Computed values

## hexagonal SrAgP (10-12) on tetragonal Rb2CaH4 (001)
r²SCAN+rVV10 with HSE06 band edges results
VBO (SrAgP − Rb2CaH4): 3.60 eV
CBO (SrAgP − Rb2CaH4): 0.12 eV

## rhombohedral BaSiF6 (11-20) on rhombohedral RbDyO2 (0001)
r²SCAN+rVV10 with HSE06 band edges results
remark: 4f levels left out
VBO (BaSiF6 − RbDyO2): -8.15 eV
CBO (BaSiF6 − RbDyO2): -2.87 eV

## cubic InP (110) on cubic GaSb (110)
r²SCAN+rVV10 with HSE06 band edges results
VBO (InP − GaSb): -1.06 eV

## tetragonal ZnGeAs2 (101) on tetragonal ZnSnAs2 (101), fit 2
HSE06 results
remark: not checked against measurements
VBO (ZnGeAs2 − ZnSnAs2): -0.02 eV
CBO (ZnGeAs2 − ZnSnAs2): 0.37 eV

## C2/m Gd3BiO3(20-1) on I4/mcm BaTe2(101)
r²SCAN+rVV10 with HSE06 band edges results
remark: 4f levels left out
VBO (Gd3BiO3 − BaTe2): 0.57 eV
CBO (Gd3BiO3 − BaTe2): 0.12 eV

## cubic AlAs (110) on tetragonal AlGaAs2 (100) [zincblende (110)], fit 3
r²SCAN+rVV10 with dielectric-dependent hybrid r²SCAN band edges results
remark: this method missed its lab check
VBO (AlAs − AlGaAs2): -0.32 eV
CBO (AlAs − AlGaAs2): 0.06 eV

## Pmc21 AlInN2(110) [wurtzite (10-10)] on P-3m1 CaMg2N2(10-11)
r²SCAN+rVV10 with HSE06 band edges results
VBO (AlInN2 − CaMg2N2): -0.27 eV
CBO (AlInN2 − CaMg2N2): -1.06 eV

## tetragonal BaZrN2 (001) on half-Heusler TaRuSb (110)
r²SCAN+rVV10 with HSE06 band edges results
VBO (BaZrN2 − TaRuSb): -1.82 eV
CBO (BaZrN2 − TaRuSb): -1.08 eV

## rhombohedral Ga2O3 (01-12) on orthorhombic GeAsSe (001)
r²SCAN+rVV10 with HSE06 band edges results
VBO (Ga2O3 − GeAsSe): -1.16 eV
CBO (Ga2O3 − GeAsSe): 1.20 eV

## tetragonal TeO2 (110) on orthorhombic Ba2ZnAs2 (110)
r²SCAN+rVV10 with HSE06 band edges results
VBO (TeO2 − Ba2ZnAs2): -2.21 eV
CBO (TeO2 − Ba2ZnAs2): 0.80 eV

## chalcopyrite AgAlTe2 (101) on cubic YNiBi (110)
r²SCAN+rVV10 with HSE06 band edges results
VBO (AgAlTe2 − YNiBi): -1.13 eV
CBO (AgAlTe2 − YNiBi): 0.61 eV

## F-43m ZnSe(110) on P-4m2 InGaP2(112) [zincblende (110)], fit 2
r²SCAN+rVV10 results
remark: not checked against measurements
VBO (ZnSe − InGaP2): -0.46 eV
CBO (ZnSe − InGaP2): -0.07 eV

## I-42d AgGaS2(110) on I-42d MgGeP2(110)
r²SCAN+rVV10 with dielectric-dependent hybrid r²SCAN band edges results
remark: not checked against measurements
VBO (AgGaS2 − MgGeP2): -0.50 eV
CBO (AgGaS2 − MgGeP2): -0.12 eV

## hexagonal ZnO (11-20) on tetragonal BaO2 (001)
r²SCAN+rVV10 with HSE06 band edges results
VBO (ZnO − BaO2): 0.14 eV
CBO (ZnO − BaO2): -1.19 eV

## F-43m InAs(100) on I-42d CuInTe2(001), fit 2
r²SCAN+rVV10 with dielectric-dependent hybrid r²SCAN band edges results
remark: not checked against measurements
VBO (InAs − CuInTe2): -0.59 eV
CBO (InAs − CuInTe2): -1.08 eV

## F-43m GaSb(110) on P-4m2 CdZnTe2(100) [zincblende (110)], fit 3
r²SCAN+rVV10 with HSE06 band edges results
remark: this method missed its lab check
VBO (GaSb − CdZnTe2): 0.74 eV
CBO (GaSb − CdZnTe2): -0.17 eV